LiCa2Tl (Fm-3m, #225) | PBE+D3(BJ) | C44: 31.92 GPa | Voigt-Reuss-Hill Poisson ratio ν_VRH: 0.208 | longitudinal sound velocity vl (polycrystalline): 3.639 km/s | shear sound speed (polycrystalline): 2.209 km/s | Debye temperature from elastic constants: 241.4 K